DFT results

When B2ClZr2 [P63/mmc] is calculated with DFT-r2SCAN, the magnetic moment is 0.00 μB per atom.
We ran the study of a defect (r²SCAN+rVV10, against HSE06's band edges) on a hydrogen interstitial defect (H_i) in K3BiO (potassium bismuth oxide) [P21/m] and found that its defect formation energy (DFE) with EF at the center of the band gap, under defect-favoring growth conditions is 1.02 eV.